Task: estimate the r²SCAN result for TaNb2N3 [P21/m, #11] (+2% uniaxial strain along [001]).
Answer: unit-cell parameter a 5.383 angstrom, cell length b 3.069 angstrom, c-axis length 7.810 angstrom, density ρ 10.53 g/cm³, mean nearest-neighbor separation 2.189 angstrom and minimum first-shell coordination distance d_min of N 2.166 angstrom